a single Ti adatom at a close-packed step of Al(100) | PBEsol (remark: the same calculation in r2SCAN+rVV10 missed its lab check on metal adatoms; the adatom is metastable, as it's lower once it enters or rearranges the surface) | adsorption energy at the step's foot, from the free atom (negative if bound) -4.696 eV